LAK ΔSCF on r2SCAN geometries gives an In atom (with a share of the trapped electrons; neighbours O at 2.08, 2.09 and 2.10 Å; nearest metal Zn at 2.60 Å; 1.22 Å from the defect) at an O vacancy (charge 0; the missing O was bonded to 1 In and 2 Zn; nearest metals In at 1.2 Å, Zn at 1.8 Å, Zn at 1.8 Å, In at 3.4 Å and Zn at 3.5 Å) in indium zinc oxide (amorphous, 1 In per 1 Zn) (remark: not checked against measurements; a learned potential made the glass) a ΔBE(In 3d) relative to the In mean in the defect-free film of -0.28 eV.

r2SCAN ΔSCF gives an In atom (with a share of the trapped electrons; neighbours O at 2.09, 2.23, 2.31 and 2.42 Å; nearest metal Zn at 2.79 Å; 1.69 Å from the defect) at an O vacancy with one H 2.7 Å away (charge -1; as H on metal; the missing O was bonded to 2 In and 1 Zn; the metals nearest to the vacant site are Zn at 1.7 Å, In at 1.7 Å, In at 2.3 Å, Zn at 3.2 Å and In at 3.3 Å) in amorphous InGaZnO4 of low density (5.53 g/cm³) (remark: not checked against measurements; a learned potential made the glass; metals trap two of the electrons, and in HSE06 such forms are almost never as stable as charge +1; without the cell's charged background, about 0.2 eV higher per unit of positive charge) a ΔBE(In 3d) relative to the In mean in the defect-free film of -0.54 eV.

LAK ΔSCF on r2SCAN geometries gives an In atom (neighbours O at 2.08, 2.15, 2.19, 2.42 and 2.61 Å; H at 1.75 Å; nearest metal Ga at 2.99 Å; 1.75 Å from the defect) at interstitial H (charge -1; as H on metal; nearest metals In at 1.7 Å, Ga at 1.8 Å, Ga at 2.5 Å, Zn at 3.1 Å and Ga at 3.4 Å) in a-InGaZnO (In:Ga:Zn = 1:2:1) (remark: not checked against measurements; a learned potential made the glass; usually not the lowest form at this charge; includes a lasting rearrangement of the glass; without the cell's charged background, about 0.2 eV higher per unit of positive charge) a ΔBE(In 3d) relative to the In mean in the defect-free film of 0.40 eV.

LAK ΔSCF on r2SCAN geometries predicts that an In atom (neighbours O at 2.11, 2.14, 2.17, 2.17, 2.20 and 2.35 Å; nearest metal Ga at 3.17 Å) in indium gallium oxide (amorphous, 1 In per 5 Ga) (defect-free quenched configuration #8) (remark: not checked against measurements; a learned potential made the glass) has a ΔBE(In 3d) relative to the In mean in the defect-free film of -0.26 eV.

LAK ΔSCF on r2SCAN geometries gives an In atom (with a share of the trapped electrons; neighbours O at 2.21, 2.23, 2.26, 2.26 and 2.53 Å; nearest metal In at 3.12 Å; 1.76 Å from the defect) at an O vacancy (charge 0; the missing O was bonded to 4 In; nearest metals In at 1.8 Å, In at 1.9 Å, In at 2.2 Å, In at 2.9 Å and In at 3.5 Å) in amorphous In2O3 (remark: not checked against measurements; a learned potential made the glass; it may ionize in a larger cell) a ΔBE(In 3d) relative to the In mean in the defect-free film of -0.12 eV.

LAK ΔSCF on r2SCAN geometries gives a metal with a share of the trapped electrons at an O vacancy (charge 0) in a-InGaZnO (In:Ga:Zn = 2:3:1) (remark: not checked against measurements; a learned potential made the glass; some sites may ionize in a larger cell; some sites include a lasting rearrangement of the glass) a mean In 3d binding energy of the 5 sites bound to 5 O minus that of all In atoms in the defect-free film of -0.40 eV.

LAK ΔSCF on r2SCAN geometries gives an In atom (neighbours O at 2.09, 2.11, 2.11, 2.16 and 2.36 Å; H at 1.98 Å; nearest metal Zn at 3.31 Å; 1.95 Å from the defect) at an O vacancy holding one H (charge +1; as H on metal; the missing O was bonded to 3 In and 1 Zn; nearest metals In at 1.9 Å, In at 2.3 Å, In at 2.3 Å, Zn at 2.7 Å and In at 3.3 Å) in indium zinc oxide (amorphous, 2 In per 1 Zn) (remark: not checked against measurements; a learned potential made the glass; without the cell's charged background, about 0.2 eV higher per unit of positive charge) a ΔBE(In 3d) relative to the In mean in the defect-free film of -0.40 eV.

r2SCAN ΔSCF gives an In atom (with a share of the trapped electrons; neighbours O at 2.10, 2.16 and 2.29 Å; nearest metal In at 2.99 Å; 2.49 Å from the defect) at interstitial H (charge -1; as a hydroxyl; nearest metals In at 2.5 Å, In at 2.6 Å, Ga at 2.6 Å, In at 2.6 Å and In at 2.8 Å) in amorphous In-Ga-Zn oxide (In:Ga:Zn = 3:2:1) (remark: not checked against measurements; a learned potential made the glass; it may ionize in a larger cell; metals trap two of the electrons, and in HSE06 such forms are almost never as stable as charge +1; without the cell's charged background, about 0.2 eV higher per unit of positive charge) a ΔBE(In 3d) relative to the In mean in the defect-free film of -0.36 eV.

r2SCAN ΔSCF gives an In atom (neighbours O at 2.01, 2.04, 2.18, 2.28 and 2.31 Å; nearest metal Zn at 3.06 Å; 2.42 Å from the defect) at an O vacancy (charge +2; the missing O was bonded to 3 In and 1 Zn; nearest metals Zn at 2.1 Å, In at 2.4 Å, In at 2.5 Å, In at 2.6 Å and In at 3.1 Å) in indium zinc oxide (amorphous, 5 In per 1 Zn) (remark: not checked against measurements; a learned potential made the glass; without the cell's charged background, about 0.2 eV higher per unit of positive charge) a ΔBE(In 3d) relative to the In mean in the defect-free film of 0.23 eV.

r2SCAN ΔSCF predicts that an In atom (with a share of the trapped electrons; neighbours O at 2.15, 2.23, 2.25 and 2.31 Å; nearest metal Ga at 2.74 Å; 1.59 Å from the defect) at an O vacancy (charge 0; the missing O was bonded to 1 In and 2 Ga; nearest metals In at 1.6 Å, Ga at 1.7 Å, Ga at 2.4 Å, Ga at 3.2 Å and Ga at 3.7 Å) in indium gallium oxide (amorphous, 1 In per 2 Ga) (remark: not checked against measurements; a learned potential made the glass) has a ΔBE(In 3d) relative to the In mean in the defect-free film of -0.15 eV.

HSE06 ΔSCF on r2SCAN geometries gives an In atom (with a share of the trapped electrons; neighbours O at 2.19, 2.20 and 2.26 Å; nearest metal Zn at 2.61 Å; 2.71 Å from the defect) at interstitial H (charge -1; as a hydroxyl; nearest metals Ga at 2.4 Å, In at 2.5 Å, Ga at 2.7 Å, Zn at 2.7 Å and In at 2.7 Å) in a-InGaZnO (In:Ga:Zn = 2:1:1) (remark: not checked against measurements; a learned potential made the glass; metals trap two of the electrons, and in HSE06 such forms are almost never as stable as charge +1; includes a lasting rearrangement of the glass; without the cell's charged background, about 0.2 eV higher per unit of positive charge) a ΔBE(In 3d) relative to the In mean in the defect-free film of -0.22 eV.

r2SCAN ΔSCF gives an In atom (with a share of the trapped electrons; neighbours O at 2.06, 2.08, 2.20 and 2.24 Å; nearest metal In at 3.01 Å; 1.96 Å from the defect) at an O vacancy (charge 0; the missing O was bonded to 3 In and 1 Ga; nearest metals In at 1.7 Å, In at 2.0 Å, Ga at 2.4 Å, In at 2.7 Å and In at 3.6 Å) in indium gallium oxide (amorphous, 3 In per 1 Ga) (remark: not checked against measurements; a learned potential made the glass) a ΔBE(In 3d) relative to the In mean in the defect-free film of -0.38 eV.